First-principles data

Within r2SCAN on HSE06 geometries, substitutional C neighboring a H interstitial defect in germanium (Ge) (at the measured lattice, charge 0, spin 1/2, about C3v symmetry, nucleus: Ge with 4 Ge at 2.41 to 2.45 Å, 2.41 Å from the atom with the most spin, mean of 3 alike) (remark: the isotropic part lacks core polarization) is found to have an isotropic ⁷³Ge hyperfine coupling a of 0.95 MHz and an axial ⁷³Ge hyperfine coupling b (A∥ = a + 2b) of -0.74 MHz.